Calculated properties

compound; case; theory; remark; result
polar orthorhombic HfO2 (space group 29) with cation-site Ca at 3.12% and compensating O vacancies on 1.56% of the O sublattice; clamped to the polar phase's (111) plane at -3% biaxial strain, in its own lowest orientation, one quasi-random Hf31CaO63 cell; HSE06 on r2SCAN+rVV10 geometries; not checked against measurements; energy difference from the polar Pca2_1 film, E − E_film(Pca2_1) -0.7 meV per formula unit
amorphous InGaZnO4 cooled from the melt at 3 K/ps; "Zn atom (bonded to 4 O; 3.82 Å from the defect) (the lower in coupling of 2 such) at an O vacancy holding two H (charge 0; as two H on metals; the missing O was bonded to 2 In, 1 Ga and 1 Zn; nearest metals Ga at 1.7 Å, Zn at 2.0 Å, In at 2.2 Å, In at 2.6 Å and Zn at 3.3 Å)"; r2SCAN meta-GGA; "such values missed their lab check; a learned potential made the glass"; "⁶⁷Zn NMR quadrupolar coupling parameter C_Q -16.1 MHz; EFG asymmetry parameter η 0.53"
the reactant complex of the gas-phase ligand exchange WF6 + AlH(CH3)2 → WHF5 + Al(CH3)2F; singlet; r2SCAN-D4//ωB97X-D3(BJ); not checked against measurements; ΔH_298 with respect to the isolated reactants -18.7 kJ mol⁻¹
H_O (one H on an O site) in amorphous In-Ga-Zn oxide with In:Ga:Zn = 2:3:1; charge 0, with H bonded to Zn at 1.69 Å, Ga at 1.76 Å, and 2.56 Å from the nearest O; r2SCAN meta-GGA; a learned potential made the glass; Bader charge of H -0.48 e